monoclinic ZrO₂, Cl_O-Fᵢ complex, charge -1, spin 1/2, on the O site with 3 Zr at a mean 2.09 Å, about C1 symmetry, nucleus: Zr with 6 O at 2.12 to 2.30 Å and 1 Cl at 2.48 Å, with the most spin by PBEsol on HSE06 geometries (remark: hardly checked against measurements for such a metal; the orbital term is left out, and may be large; the isotropic part lacks core polarization) -> axial hyperfine parameter b of ⁹¹Zr (defined by A∥ = a + 2b) 9.14 MHz